DFT results

SiH3SiH2SiH2(ads) → SiH3SiH2(ads) + SiH2(ads) on HfSi(210) (Si termination, cell axes b < c < a) was studied in optB88-vdW//rev-vdW-DF2 (remark: the same calculation in rev-vdW-DF2 missed its lab check; an adsorbate has partly split; the saddle has no imaginary mode on a rigid slab), where its energy barrier for the surface reaction from the adsorbed initial state equals 0.27 eV. splitting of CH3OH* into CH3* and OH* on the (110) face of molybdenum with preadsorbed chlorine at 5.3 × 10¹⁴ cm⁻² (1.12 nm² cell) was studied in rev-vdW-DF2 (remark: this method missed its lab check on clean surfaces' barriers; a structure isn't fully relaxed; a lower path, on which other bonds change too, may exist), where its energy barrier for the surface reaction from the adsorbed initial state equals 1.28 eV, its transition-state energy referenced to the vapor-phase reactant equals 0.61 eV and its change in transition-state energy from the clean surface, with both energies relative to the gas equals 0.42 eV. Within r2SCAN+rVV10//rev-vdW-DF2, the reaction Ti(cyclo[CCHCHCHCH])(N(CH3)2)3* → Ti(N(CH3)2)3* + cyclo[CCHCHCHCH]* on Si/Ti-terminated C54-TiSi2(131) (axes a < b < c) (remark: the same calculation in rev-vdW-DF2 missed its lab check; an adsorbate's ring lies on the surface, and has nearly left its metal; the barrier may be too low, as DFT didn't follow the whole path) is found to have an energy barrier for the surface reaction from the adsorbed initial state of 0.58 eV. Within rev-vdW-DF2, the reaction AlH3(N(CH3)3)* → AlH3* + N(CH3)3* on Al-terminated Al3Ti(110) precovered with 10.0 Cl per nm² (1.4 nm² cell) (remark: this method missed its lab check on clean surfaces' barriers; the surface itself rearranges; an adsorbed state may be short-lived; it may split as it lands; the layer has a lower arrangement that the search missed; the barrier may be too high, as the path starts above the reactants' lowest state; the saddle has no imaginary mode on a rigid slab; the layer rearranges into a higher form than its reference, and a lower one may exist; may include a further rebuilding of the surface) is found to have an energy barrier for the surface reaction from the adsorbed initial state of 1.97 eV. Within optB88-vdW//rev-vdW-DF2, the reaction IrO(EtCp)* → Ir(EtCp)* + O* on Ir(100) (remark: the same calculation in rev-vdW-DF2 missed its lab check; an adsorbate's ring lies on the surface, and has nearly left its metal) is found to have an energy barrier for the surface reaction from the adsorbed initial state of 0.57 eV. Within RPBE//rev-vdW-DF2, dissociation of adsorbed Rh(hfac)(CO)2 into adsorbed Rh(hfac)(CO) and adsorbed CO on Rh(111) carrying 7.6 preadsorbed O atoms per nm² (1.57 nm² cell, hfac: hexafluoroacetylacetonate) (remark: the layer rearranges into a higher form than its reference, and a lower one may exist; the layer has a lower arrangement that the search missed; the search may have missed a lower arrangement of the layer; the reactant is unbound in this method, so this means little) is found to have an energy barrier for the surface reaction from the adsorbed initial state of 0.63 eV. the reaction SiH2I2* → SiH2I* + I* on Si-terminated NiSi2(111) precovered with 5.2 CH2CHCH2 per nm² (1.15 nm² cell) was studied in RPBE//rev-vdW-DF2 (remark: the surface itself rearranges; the layer has a lower arrangement that the search missed; the barrier may be too high, as the path starts above the reactants' lowest state; the layer rearranges into a higher form than its reference, and a lower one may exist; the search may have missed a lower arrangement of the layer; only an estimate, as no saddle converged; the reactant is unbound in this method, so this means little), where its energy barrier for the surface reaction from the adsorbed initial state equals 2.71 eV. the reaction Al(C2H5)(Cp)* → Al(C2H5)* + (Cp)* on Al-terminated Ni2Al3(10-11) was studied in RPBE//rev-vdW-DF2 (remark: an adsorbate's ring lies on the surface, and has nearly left its metal; the saddle has no imaginary mode on a rigid slab; the top lies below the separated reactants or products), where its energy barrier for the surface reaction from the adsorbed initial state equals -0.03 eV. the reaction cyclo[CH2CH2CH2CH2CH]* → cyclo[CH2CH2CH2CHCH]* + H* on Si-terminated Mo5Si3(110) was studied in r2SCAN+rVV10//rev-vdW-DF2 (remark: the same calculation in rev-vdW-DF2 missed its lab check), where its energy barrier for the surface reaction from the adsorbed initial state equals 0.99 eV. the elementary step *Al(CH3CH(CH2)CH3)2Cl → *Al(CH3CH(CH2)CH3)2 + *Cl over the Al-terminated NiAl (100) facet was studied in rev-vdW-DF2 (remark: this method missed its lab check), where its energy barrier for the surface reaction from the adsorbed initial state equals 0.23 eV and its transition-state energy referenced to the vapor-phase reactant equals -2.03 eV. Within rev-vdW-DF2, the reaction RuF5* → RuF4* + F* on Ru(0001) precovered with 9.8 O per nm² (1.02 nm² cell) (remark: this method missed its lab check on clean surfaces' barriers) is found to have an energy barrier for the surface reaction from the adsorbed initial state of 0.89 eV and a transition-state energy referenced to the vapor-phase reactant of -1.25 eV. the reaction Al(CH3)Cl* → AlCl* + CH3* on Al/Rh-terminated RhAl(110) precovered with 5.9 Al(CH3) per nm² (1.01 nm² cell) was studied in r2SCAN+rVV10//rev-vdW-DF2 (remark: the same calculation in rev-vdW-DF2 missed its lab check on clean surfaces' barriers; the layer rearranges into a higher form than its reference, and a lower one may exist; a lower path, on which other bonds change too, may exist; only an estimate, as no saddle converged), where its energy barrier for the surface reaction from the adsorbed initial state equals 3.75 eV, its reverse activation barrier from the separately adsorbed products equals 2.51 eV and its change in transition-state energy from the clean surface, with both energies relative to the gas equals 3.59 eV. the surface reaction SiH3CH2CHCH2_ads → SiH2CH2CHCH2_ads + H_ads on NiSi(010) terminated by both Ni and Si atoms (axis convention b < a < c) was studied in optB88-vdW//rev-vdW-DF2 (remark: the same calculation in rev-vdW-DF2 missed its lab check), where its energy barrier for the surface reaction from the adsorbed initial state equals 0.13 eV and its transition-state energy referenced to the vapor-phase reactant equals -2.38 eV. the SiH3Cl* → SiH3* + Cl* elementary reaction on Si-terminated MnP-type RhSi ((011) facet, axes b < a < c) with an F precoverage of 10.1 per nm² (1.58 nm² cell) was studied in rev-vdW-DF2 (remark: this method missed its lab check on clean surfaces' barriers; the surface itself rearranges; the layer rearranges into a lower form than its reference; an adsorbed state may be short-lived; the layer has a lower arrangement that the search missed; the barrier may be too high, as the path starts above the reactants' lowest state; counts from the reactant's rearranged layer; the top may be too high, as its layer is in a higher form than the reactant's; may include a further rebuilding of the surface; a lower path, on which other bonds change too, may exist; DFT didn't follow the whole path), where its energy barrier for the surface reaction from the adsorbed initial state equals 3.40 eV. CH2CHC* → CHCHC* + H* on the Al-terminated D0₂₃ ZrAl3(110) surface was studied in RPBE//rev-vdW-DF2, where its energy barrier for the surface reaction from the adsorbed initial state equals 1.51 eV. Within optB88-vdW//rev-vdW-DF2, the reaction Si2H6* → 2 SiH3* on Si-terminated Mo3Si(110) precovered with 3.7 N(CH3)2 per nm² (1.35 nm² cell) (remark: the same calculation in rev-vdW-DF2 missed its lab check on clean surfaces' barriers; the layer rearranges into a higher form than its reference, and a lower one may exist; an adsorbate has partly split; an adsorbed state may be short-lived; the search may have missed a lower arrangement of the layer) is found to have an energy barrier for the surface reaction from the adsorbed initial state of 0.23 eV. CH2C(C)NH2* → CHC(C)NH2* + H* on Co/Si-terminated CoSi2(110) was studied in r2SCAN+rVV10//rev-vdW-DF2 (remark: the same calculation in rev-vdW-DF2 missed its lab check), where its energy barrier for the surface reaction from the adsorbed initial state equals 0.54 eV. Within rev-vdW-DF2, the reaction AlH2(acac)* → AlH2* + acac* on Al/Cu-terminated θ-CuAl2(101) (acac: acetylacetonate) (remark: this method missed its lab check; DFT didn't follow the whole path) is found to have an energy barrier for the surface reaction from the adsorbed initial state of 1.02 eV and a transition-state energy referenced to the vapor-phase reactant of -0.53 eV. Within rev-vdW-DF2, the reaction CoCp2* → Co(Cp)* + (Cp)* on Co/Si-terminated CoSi(100) (remark: this method missed its lab check; the path may rise further; only an estimate, as no saddle converged) is found to have an energy barrier for the surface reaction from the adsorbed initial state of 1.27 eV and a transition-state energy referenced to the vapor-phase reactant of -0.13 eV. Within r2SCAN+rVV10//rev-vdW-DF2, the reaction HCl* → Cl* + H* on Al-terminated γ-TiAl(110) precovered with 11.0 Cl per nm² (1.37 nm² cell) (remark: the same calculation in rev-vdW-DF2 missed its lab check on clean surfaces' barriers; the surface itself rearranges; the layer rearranges into a lower form than its reference; the layer has a lower arrangement that the search missed; counts from the reactant's rearranged layer; the top may be too high, as its layer is in a higher form than the reactant's; may include a further rebuilding of the surface; the layer is metastable; the slab's lower magnetic state isn't used) is found to have an energy barrier for the surface reaction from the adsorbed initial state of 2.24 eV. the reaction AlH(CH3)2* → AlH(CH3)* + CH3* on Al/Sc-terminated Al3Sc(111) precovered with 2.5 (MeCp) per nm² (2.03 nm² cell) was studied in RPBE//rev-vdW-DF2 (remark: the surface itself rearranges; the layer rearranges into a higher form than its reference, and a lower one may exist; may include a further rebuilding of the surface), where its energy barrier for the surface reaction from the adsorbed initial state equals 0.54 eV. Within RPBE//rev-vdW-DF2, W(CH3)2(CH)* → W(CH3)(CH)* + CH3* on W(110) (remark: an earlier saddle may be higher) is found to have an energy barrier for the surface reaction from the adsorbed initial state of 0.60 eV. the reaction Hf(cyclo[CCHCHCHCH])(NH)Cl* → Hf(cyclo[CCHCHCHCH])(NH)* + Cl* on Hf/N-terminated HfN(100) was studied in RPBE//rev-vdW-DF2, where its energy barrier for the surface reaction from the adsorbed initial state equals 0.90 eV. Within RPBE//rev-vdW-DF2, the reaction Al(N(CH3)2)3* → Al(N(CH3)2)2* + N(CH3)2* on Al-terminated RuAl(100) precovered with 22.3 Ru per nm² (1.61 nm² cell) (remark: the program warned about an electronic state; the search may have missed a lower arrangement of the layer) is found to have an energy barrier for the surface reaction from the adsorbed initial state of 0.61 eV, a transition-state energy referenced to the vapor-phase reactant of -1.36 eV and a change in transition-state energy from the clean surface, with both energies relative to the gas of -0.85 eV.